L11 AgPd (R-3m) by vdW-DF-cx => computed band-gap energy 0.00 eV
ordered In0.4Al0.6P0.8As0.2 (Imm2) by HSE06 hybrid DFT => computed band-gap energy 2.14 eV
As2SeSCl2 (Pm) by rVV10 => computed band-gap energy 1.09 eV
SnCdNa2Se3S (P1) by DFT (PBEsol) => computed band-gap energy 1.43 eV
Nb2TiPtS8 (P3m1), +2.4% biaxial strain in the (0001) plane by HSE12s+SOC => computed band-gap energy 0.00 eV
AlFeHfMo (P4mm) by r2SCAN meta-GGA => computed band-gap energy 0.00 eV
YNaAs2O7 (C2), -1% uniaxial strain along [100] by DFT (PBEsol) => computed band-gap energy 3.77 eV
GaRu3NbTi (Amm2) by HISS => computed band-gap energy 0.00 eV
ordered Mg0.5Hg0.5Te (P-4m2) by evGW0@r2SCAN => computed band-gap energy 1.56 eV
AgTi (P4/mmm) by HSE06 hybrid DFT => computed band-gap energy 0.00 eV
GaPtLaAg2 (I4mm), on the lattice of Mg2LaPtGa by HSE06 hybrid DFT => computed band-gap energy 0.00 eV
VRb2Cl3F (Immm), +2.4% uniaxial strain along [001], other dimensions held by PBE0-1/3 (remark: not the ground state) => computed band-gap energy 5.19 eV
ordered Co4Si0.5Ge0.5 (P4/m) by HSE06 hybrid DFT => computed band-gap energy 0.00 eV
yttrium fluoroselenide (P-6m2) by HSE06 hybrid DFT => computed band-gap energy 2.34 eV
Al2S2Te (C2/m) by HSE06+D3(BJ) => computed band-gap energy 0.90 eV
CuV2Te4 (C2/m) by DFT (PBEsol) => computed band-gap energy 0.00 eV